{"formula": "MgCo4In", "sg": "F-43m", "xc": "r2SCAN", "average Bader volume of Mg [Å3]": 5.5, "average Bader volume of Co [Å3]": 14.5, "average Bader volume of In [Å3]": 18.6}
{"formula": "C20H18N4O12S2", "sg": "P-1", "xc": "r2SCAN+rVV10", "average Bader volume of C [Å3]": 9.4, "average Bader volume of H [Å3]": 4.2, "average Bader volume of O [Å3]": 16.9, "average Bader volume of N [Å3]": 13.5, "average Bader volume of S [Å3]": 5.1}
{"formula": "rubidium lanthanum zinc selenide RbLaZnSe3", "sg": "No. 63", "xc": "r2SCAN+rVV10", "average Bader volume of Rb [Å3]": 28.7, "average Bader volume of La [Å3]": 21.6, "average Bader volume of Zn [Å3]": 15.0, "average Bader volume of Se [Å3]": 39.0}
{"formula": "potassium sodium promethium bromide K2NaPmBr6", "sg": "No. 14", "xc": "r2SCAN+rVV10", "average Bader volume of K [Å3]": 22.0, "average Bader volume of Na [Å3]": 9.4, "average Bader volume of Pm [Å3]": 18.6, "average Bader volume of Br [Å3]": 42.5}
{"formula": "intermetallic V12RhAl3", "sg": "No. 47", "xc": "r2SCAN", "average Bader volume of V [Å3]": 12.7, "average Bader volume of Rh [Å3]": 20.3, "average Bader volume of Al [Å3]": 14.6}
{"formula": "calcium platinum silicide CaPtSi2", "sg": "No. 63", "xc": "r2SCAN", "average Bader volume of Ca [Å3]": 12.7, "average Bader volume of Pt [Å3]": 25.4, "average Bader volume of Si [Å3]": 17.2}
{"formula": "type-II clathrate Si", "xc": "r2SCAN", "average Bader volume of Si [Å3]": 22.0}
{"formula": "C12H20AuN3Se", "sg": "No. 2", "xc": "r2SCAN+rVV10", "average Bader volume of N [Å3]": 15.4, "average Bader volume of H [Å3]": 6.5, "average Bader volume of Au [Å3]": 30.4, "average Bader volume of C [Å3]": 9.2, "average Bader volume of Se [Å3]": 30.8}
{"formula": "radium silver fluoride Ra2AgF8", "sg": "No. 71", "xc": "r2SCAN", "average Bader volume of Ag [Å3]": 12.6, "average Bader volume of Ra [Å3]": 26.6, "average Bader volume of F [Å3]": 14.0}
{"formula": "C6H8CdCl2N2", "sg": "No. 11", "xc": "r2SCAN+rVV10", "average Bader volume of N [Å3]": 13.5, "average Bader volume of H [Å3]": 5.3, "average Bader volume of Cd [Å3]": 15.6, "average Bader volume of C [Å3]": 10.4, "average Bader volume of Cl [Å3]": 32.1}
{"formula": "CsFe(SO4)2", "sg": "No. 147", "xc": "r2SCAN+U", "average Bader volume of Cs [Å3]": 36.1, "average Bader volume of Fe [Å3]": 7.5, "average Bader volume of S [Å3]": 3.5, "average Bader volume of O [Å3]": 15.8}
{"formula": "cesium gadolinium selenide CsGdSe2", "sg": "No. 166", "xc": "r2SCAN+rVV10", "average Bader volume of Cs [Å3]": 37.1, "average Bader volume of Gd [Å3]": 17.8, "average Bader volume of Se [Å3]": 37.8}
{"formula": "niobium vanadium sulfide NbVS4", "sg": "No. 6", "xc": "r2SCAN+rVV10", "average Bader volume of Nb [Å3]": 12.1, "average Bader volume of V [Å3]": 9.3, "average Bader volume of S [Å3]": 22.8}
{"formula": "ScIrO4", "sg": "P21/c", "xc": "r2SCAN", "average Bader volume of Sc [Å3]": 8.5, "average Bader volume of Ir [Å3]": 11.3, "average Bader volume of O [Å3]": 11.8}
{"formula": "Sr3AsCl3", "sg": "No. 221", "xc": "r2SCAN+rVV10", "average Bader volume of Sr [Å3]": 19.7, "average Bader volume of As [Å3]": 45.2, "average Bader volume of Cl [Å3]": 37.5}
{"formula": "intermetallic Ag3Au6Al", "sg": "No. 11", "xc": "r2SCAN", "average Bader volume of Ag [Å3]": 16.0, "average Bader volume of Au [Å3]": 19.5, "average Bader volume of Al [Å3]": 6.6}